Simulation summary

## amorphous form of InGaZnO4, Zn atom (bonded to 5 O; 3.69 Å from the defect) at interstitial H (charge -1; as H on metal; nearest metals In at 1.9 Å, Ga at 2.0 Å, Zn at 2.6 Å, Ga at 3.1 Å and Zn at 3.4 Å)
LAK on r²SCAN geometries results
remark: such values missed their lab check; a learned potential made the glass; usually not the lowest form at this charge; the sign means little, as η is near 1
quadrupole coupling C_Q of ⁶⁷Zn: 18.8 MHz